Calculated properties

B7NSb6 (space group I-4m2); PET-OMat-S (machine-learned potential); E_f 0.57 eV/atom
PdSn2 (space group Fm-3m), -1.5% uniaxial strain along [001]; revTPSS; electronic density of states near the Fermi level (within about 0.2 eV) 0.388 states/eV per atom; mean Fermi speed 9.555 10⁵ m/s; E_strained − E_unstrained 0.862 meV per atom; uniaxial normal stress (compression negative) -0.795 GPa